At the r²SCAN level, interstitial O at the Σ3 (111)[1-10] symmetric tilt grain boundary in diamond-cubic Si (most stable interstitial site, charge 0, one solute atom per 1.16 nm²) (remark: not checked against measurements) shows a segregation energy from an interstitial site in bulk Si (negative if bound) of -0.03 eV.